Co2NiCu (11-20) (space group R3m, rhombohedral), 7.4 Å thick / DFT-PBEsol / mean distance to the closest neighbouring atom 2.362 Å / vertical distance between the film's topmost and bottommost nuclei 6.138 Å / separation of the closest pair of atoms 2.316 Å
SrAu6Ge (11-20) (space group R-3m, rhombohedral), 6.9 Å thick / DFT-r2SCAN / mean distance to the closest neighbouring atom 2.657 Å / vertical distance between the film's topmost and bottommost nuclei 5.687 Å / separation of the closest pair of atoms 2.538 Å
MgYSc2Zn4 (10-10) (space group R-3m, rhombohedral), 6.8 Å thick / DFT-r2SCAN / mean distance to the closest neighbouring atom 2.787 Å / vertical distance between the film's topmost and bottommost nuclei 5.583 Å / separation of the closest pair of atoms 2.619 Å
CuClI (010) (space group P-1, triclinic), 11.7 Å thick / DFT-PBEsol / mean distance to the closest neighbouring atom 2.338 Å / vertical distance between the film's topmost and bottommost nuclei 12.29 Å / separation of the closest pair of atoms 2.242 Å